Calculated properties

* Cd4Se3Te (space group Cmmm): SevenNet-l3i5 (machine-learned potential) E_form -0.4 eV per atom
* Nb2SnS2Se4 (space group P3m1): rVV10 E_form -0.7 eV per atom
* Hf2AgNi3Al2 (space group P-4m2): optB86b-vdW E_form -0.5 eV per atom
* In4AlBi5 (space group I-4): PBEsol E_form 0.1 eV per atom